Q: What does rVV10 give for neutral S_Sn (next to 2 S and 4 Se) in monoclinic Sn2ZrSSe5 (Cm, monoclinic) (27-atom cell, chemical potentials of the pure elements)?
A: The energy of formation is 1.84 eV.

Task: estimate the PBEsol result for neutral Vac_Ti in tetragonal barium titanium rhodium phosphide BaTiRhP2 (I-4m2, tetragonal) (25-atom cell, chemical potentials of the pure elements).
Answer: energy of formation 2.94 eV